Calculated properties

iodine transfer from adsorbed TiI4 to the Si-terminated TiSi(210) surface (b < c < a setting) to form adsorbed TiI3 by rev-vdW-DF2 -> Ti-I distance in the transition state (breaking bond) 3.19 Å, magnitude of the transition state's imaginary frequency (rigid slab) 34 cm-1, net Bader charge on the adsorbate in the transition state -0.74 e, zero-point correction to the forward barrier -0.01 eV
Mo(cyclo[CCHCHCHCHCH]) adsorbed on Si-terminated Mo5Si3(110) by RPBE//rev-vdW-DF2 (remark: the same calculation in rev-vdW-DF2 missed its lab check) -> formation energy (against Mo(s), CH4(g) and H2(g)) 8.01 eV
the reaction cyclo[CH(SiH)CHCHCHCH]* → cyclo[CH(Si)CHCHCHCH]* + H* on Ru/Si-terminated CsCl-type RuSi(110) by optB88-vdW//rev-vdW-DF2 (remark: the same calculation in rev-vdW-DF2 missed its lab check) -> activation barrier from the adsorbed reactant 0.75 eV
WHCl4⁻(g) → WCl4(g) + H⁻(g) by ωB97M-V//ωB97X-D3(BJ) (remark: not checked against measurements) -> dissociation energy at 0 K 4.30 eV
an interstitial O2 molecule in amorphous In-Ga-Zn oxide (In:Ga:Zn = 2:1:2), at a site beside a void where it rests at charge 0 as a triplet O2 molecule, with O bonded to no metal, and O bonded to Zn at 2.32 Å, Fermi level at the conduction band minimum, against O2 gas by HISS (remark: a learned potential made the glass; not checked against measurements, and a related check on crystals missed; without dispersion; one site in one model) -> formation energy (charge 0) 1.34 eV, formation energy (charge -2) -0.70 eV
Si(001) 2×1 surface, H-terminated away from the reaction site, with one As atom immediately beneath the site, reaction SiHCl3(g) → SiHCl2* + Cl* (dissociative adsorption) at the two atoms of one dimer (bare Si and bare Si), 2.36 nm² surface cell by transition-state theory on HSE06-D3(BJ)//r²SCAN+rVV10 (remark: r2SCAN+rVV10 missed its lab check on barriers) -> log10 of the rate constant of crossing the barrier in s⁻¹ (from the adsorbed state, 800 °C) 10.2, log10 of the rate constant of crossing the barrier in s⁻¹ (from the adsorbed state, 1000 °C) 10.3
Zn(C2H5)2 + (CH3)2NNH2 → Zn(CH3N(CH3)NH)(C2H5) + C2H6 (protonolysis, gas phase) by PW6B95-D3(BJ)//ωB97X-D3(BJ) (remark: the same calculation in ωB97M-V missed its lab check on activation energies) -> activation enthalpy at 298 K (from separated reactants, singlet path) 91.9 kJ/mol
Nb at the coincidence interface of Mo(110) with Ru(0001), substituting on the most compressed Mo site, one solute atom per 1.05 nm², matched at 15:16 surface cells, rotated by 24.7°, Ru strained by 3% and 0.9% by r2SCAN meta-GGA (remark: not checked against measurements; an idealized interface, with no sites tried inside the Ru) -> segregation energy from a substitutional site in bulk Mo (negative if bound) 0.03 eV